First-principles data

Within rigid-ion Morse (force field), trigonal ordered Sn0.75Si0.25O2 (space group P3m1) (remark: doubtful: the cell and its end members may not have kept one structure) is found to have a formation energy referenced to the P63/mmc phases of SiO2 and SnO2 of 41.23 meV per atom.